Q: What does r²SCAN give for zirconium at the Σ13 (431)[-111] symmetric tilt boundary of body-centered cubic Mo (1.01 nm² per solute atom) (remark: this method missed its lab check)?
A: The segregation energy from a substitutional site in bulk Mo (negative if bound) (most stable site) is -0.92 eV.